Simulation summary

optPBE-vdW gives Ru2YCP in Cmcm an atomic volume of 14.9 Å3/atom. PET-OMAD-S (machine-learned potential) predicts that CaMgIn in P4/nmm has an atomic volume of 27.1 Å3/atom.